DFT results

Remeika phase Sn₁₃Co₄La₃, aluminum dopant on a tin site (AlSn) (12-fold site), 1 out of 26; DFT (r2SCAN); density of states within about 0.4 eV of the Fermi level: 0.378 states/eV per atom